r2SCAN+rVV10 predicts that a C atom (bonded to 3 H and C, and to Ru of the surface) of intact adsorbed Mo(NtBu)2(NMe2)2 on 0.25 ML O(hcp)/Ru(0001)-(2×2) (coverage 0.57 per nm²) has a shortest bond length C-H of 1.09 Å, a longest bond length C-H of 1.11 Å, a bond length C-C of 1.52 Å, a bond length C-Ru (to the surface) of 2.49 Å and a height above the adsorbate-free surface's top heavy atom of 1.3 Å. optB88-vdW//rev-vdW-DF2 predicts that the reaction SiCH3* → CH3* + Si* on Mo/Si-terminated tetragonal MoSi2(110) (remark: the same calculation in rev-vdW-DF2 missed its lab check) has an activation barrier from the adsorbed reactant of 1.06 eV. r2SCAN molecular dynamics predicts that the recoil ejection of SiCl3 from the surface of α-quartz SiO2(0001) with 9.7 geminal silanols per nm² and 9.7 per nm² of OH replaced by chlorine (kick along the outward normal to the group SiCl3 as a whole, which has 1 Si-O bond to the surface and whose Si lies 1.94 Å below the highest atom, 1.44 nm² cell at 0 K) (remark: not checked against measurements; it probably has to squeeze past another atom; the threshold for a recoil of one of its atoms alone could be quite different) has a threshold recoil energy of 15.2 eV and a ratio of the threshold recoil energy to the frozen-atom removal energy of 2.83. r2SCAN+rVV10 gives a surface Hf atom (bonded to 4 F and 4 O; 2.2 Å below the adsorbate-free surface's top heavy atom) beside intact adsorbed dicobalt hexacarbonyl tert-butylacetylene on fluorinated monoclinic HfO2(-111) surface (18.3 F/nm²) (coverage 0.76 per nm²) (remark: the surface is metastable, as it has a lower form; a bond of the surface opens) a shortest bond length Hf-F of 1.89 Å, a longest bond length Hf-F of 2.24 Å, a shortest bond length Hf-O of 2.10 Å and a longest bond length Hf-O of 2.39 Å.